Computed values

We ran r2SCAN on ThSc$_2$CsAsTe$_3$ [No. 164] and found that its calculated energy band gap is 0.00 eV.

When Hf$_5$Hg$_4$N$_4$ [No. 166] is calculated with r2SCAN, the magnetization M is 0.00 μ_B/atom.

When NpOTe [No. 129] is calculated with r2SCAN, the density ρ is 9.20 g/cc, the energy relative to competing phases is -13 meV per atom, the cohesive energy is 5.64 eV atom⁻¹ and the density of states at the Fermi level is 0.03 per eV per atom.

We ran r2SCAN+U+rVV10 on Al$_2$Cu$_7$O$_{10}$ [No. 2] and found that its rigidity modulus is 39 GPa and its Young's modulus is 106 GPa.

When a Pd$_{16}$Zr$_6$Si$_7$(20-25) slab [No. 160] is calculated with r2SCAN, the surface formation energy is 1.64 J/m².

When LaTeI [No. 62] is calculated with r2SCAN+rVV10, the rigidity modulus is 13 GPa and the Young's modulus is 36 GPa.

We ran G₀W₀@r2SCAN (with r2SCAN's spin-orbit coupling added) on Hf$_3$AsN$_3$ [No. 12] and found that its smallest direct bandgap in single-shot GW (G₀W₀) with spin–orbit effects is 1.61 eV and its calculated energy of the minimum direct gap above E$_g$ in G₀W₀ with SO coupling is 0.65 eV.

We ran DFT (HSE06) on Mg3MnO4 [Cmmm] (start: HSE06) and found that its HSE06 band gap before the G0W0 quasiparticle correction is 3.86 eV.

When AgBa$_4$LiNa$_2$Te$_4$F$_4$ [No. 16] is calculated with r2SCAN, the ΔE$_f$ is -2.45 eV atom⁻¹.

When Cs$_2$Ca$_2$S$_3$O$_{12}$ [No. 198] is calculated with r2SCAN, the atomic volume is 16.3 Å^3/atom.

When TlCuZn10S12 [P3] is calculated with r2SCANh, the calculated energy band gap is 1.74 eV.

When lithium niobate-type magnesium metagermanate is calculated with r2SCAN, the rigidity modulus is 119 GPa and the Young's modulus is 300 GPa.

We ran HSE06 on Bi$_{15}$TlO$_8$F$_{32}$ [No. 1] and found that its calculated energy band gap is 4.38 eV.

We ran the study of a defect in HSE06 (with r2SCAN's lattice and size correction) on O vacancy in ThTi2O6 [C2/m] and found that its HSE06 donor charge transition level below the conduction band minimum is 0.85 eV and its HSE06 trap depth of the deepest defect level, relative to the nearest band edge is 0.92 eV.

When Mo$_3$Li$_2$Te$_4$ [No. 2] is calculated with r2SCAN+rVV10, the magnetization M is 0.00 μ_B/atom.

We ran PBEsol on BeRb$_2$SiTe$_2$Se$_2$ [No. 15] and found that its B$_0$ is 15 GPa.